Computed values

Crystal	Symmetry	Case	Functional	Result
InPO4	I41/amd	Pb substituting for In, 1 in 8	r2SCAN	unit-cell parameter a 6.748 Å; c-axis length 5.927 Å; average nearest-neighbor distance at the 8-coordinate dopant site 2.363 Å; relative change in volume per atom 2.181 %
Co₂MnTa	No. 225	vanadium-on-Mn substitution, substitution level 1/8	r2SCAN	unit-cell parameter a 5.954 Å; average nearest-neighbor distance at the 8-coordinate dopant site 2.584 Å; relative change in volume per atom 0.220 %
strontium oxyorthosilicate	No. 130	Re-on-Sr substitution (Re_Sr) (6-fold site), substitution level 1/12	HSE06	unit-cell parameter a 7.037 Å; c-axis length 10.70 Å; average nearest-neighbor distance at the 6-coordinate dopant site 2.604 Å; relative change in volume per atom -0.457 %
FeIrB	-	(100) film, about 8 Å thick (on the ordered crystal's own axes)	PBEsol	unit-cell parameter a 5.855 Å; b lattice parameter 5.855 Å; mean nearest-neighbour (NN) spacing 2.064 Å; vertical distance between the top and bottom atoms 7.081 Å
Bi₂AcLi₂K	No. 164	Zn-on-Li substitution (Zn_Li), substitution level 1/8	r2SCAN	unit-cell parameter a 4.878 Å; c-axis length 9.317 Å; average nearest-neighbor distance at the 3-coordinate dopant site 2.829 Å; relative change in volume per atom -0.199 %
Pb6S5Te	P-3m1	-	r2SCAN	unit-cell parameter a 4.290 Å; c-axis length 21.01 Å
GaCu₆Au	No. 187	-	r2SCAN	unit-cell parameter a 5.250 Å; c-axis length 4.248 Å
Fe5Al	C2/m	Mn substituting for Fe (next to 8 Fe), 1 in 20	r2SCAN	unit-cell parameter a 4.001 Å; b lattice parameter 11.95 Å; c-axis length 3.037 Å; average nearest-neighbor distance at the 8-coordinate dopant site 2.540 Å; relative change in volume per atom 0.733 %
Sn5Ge8C	Cm	Pb substituting for Sn (site 5 of 5), 1 in 15	r2SCAN	unit-cell parameter a 7.192 Å; b lattice parameter 4.153 Å; c-axis length 23.92 Å; average nearest-neighbor distance at the 4-coordinate dopant site 2.663 Å; relative change in volume per atom 0.481 %
In3Al3P5Sb	Pm	Pb substituting for In (next to 4 P), 1 in 6	r2SCAN	unit-cell parameter a 5.806 Å; b lattice parameter 4.091 Å; c-axis length 12.44 Å; average nearest-neighbor distance at the 4-coordinate dopant site 2.742 Å; relative change in volume per atom 1.821 %
AlGaInSb₃	No. 3	Ge-on-Ga substitution (Ge_Ga), substitution level 1/4	r2SCAN	unit-cell parameter a 6.322 Å; b lattice parameter 6.320 Å; c-axis length 9.945 Å; average nearest-neighbor distance at the 4-coordinate dopant site 2.739 Å; relative change in volume per atom 1.201 %
SnGe₂	No. 8	Si-on-Sn substitution (Si_Sn) (next to 1 Ge and 3 Sn), substitution level 1/12	r2SCAN	unit-cell parameter a 15.66 Å; b lattice parameter 4.182 Å; c-axis length 10.01 Å; average nearest-neighbor distance at the 4-coordinate dopant site 2.543 Å; relative change in volume per atom -1.576 %